Calculated properties

Compound; Symmetry; System; Functional; Remark; Energy relative to the R-3m order [meV/atom]
Au2SnSb; P4/mmm; -; RPA@r²SCAN; -; -6.672
tetragonal Na2BrI; P4/mmm; P2/m order with 67% unlike pairs; RPA@r²SCAN; -; 12.36
orthorhombic SrScS2; Imma; P-1 order; AM05; doubtful: it includes the strain energy of another functional's geometry; 75.95
CaHfN2; R-3m; P2/m order; r²SCANh; doubtful: it includes the strain energy of another functional's geometry; 0.005
cubic InSbTe2; Fd-3m; -; PBEsol; -; 0.949
tetragonal Sr2BiI; P4/mmm; P2/m order with 67% unlike pairs; HISS; doubtful: it includes the strain energy of another functional's geometry; 68.03